{"formula": "NNa3O4", "sg": "P-421c", "xc": "r²SCAN", "energy relative to competing phases [meV per atom]": 32}
{"formula": "IrB3S3", "sg": "Cmc21", "xc": "r²SCAN", "energy relative to competing phases [meV per atom]": 64}